Q: What does DFT (LDA) give for a neutral Cs-on-Rb antisite defect ($\mathrm{Cs_{Rb}}$) in cesium rubidium tin chloride (CsRbSnCl$_{6}$) (F$\bar{4}$3m) (36-atom supercell, elemental reference states)?
A: The E$_{f}$ is -0.32 eV.

Q: What does DFT-PBE give for a neutral N interstitial ($\mathrm{N_{i}}$) in Ni-Al compound NiAl$_{7}$ (P$\bar{1}$) (supercell size: 32 atoms, chemical potential limit: Ni-rich) (remark: doubtful: it includes the strain energy of another functional's geometry)?
A: The E$_{f}$ is -0.72 eV.